First-principles data

According to ωB97M(2) with measured sublimation enthalpies, the reaction 5/2 AlH3(N(CH3)3)(g) + 1/3 [MoF5]3(g) → Mo(s) + 5/2 AlHF2(g) + 5/2 N(CH3)3(g) + 5/2 H2(g) (remark: the same calculation in ωB97M-V missed its lab check) has a reaction enthalpy at 298 K of -4.87 eV.
At the CCSD(T) with measured sublimation enthalpies level, the deposition reaction Rh(CH2CHCH2)(CO)2 + 4 O2 → Rh + 5 CO2 + 5/2 H2 (solid Rh, all other species gaseous) shows a reaction enthalpy at 298 K of -18.35 eV.
According to ωB97M-V with measured sublimation enthalpies, the reaction Ru(acac)2(CO)2(g) + 9 O2(g) → Ru(s) + 12 CO2(g) + 7 H2(g) (acac: acetylacetonate) (remark: this method missed its lab check) has a reaction enthalpy at 298 K of -36.69 eV.
According to CCSD(T) with measured sublimation enthalpies, the reaction Ir(CH2CHCHCH2)Cp(g) + 7/2 H2(g) → Ir(s) + 9/2 C2H4(g) has a reaction enthalpy at 298 K of -0.22 eV.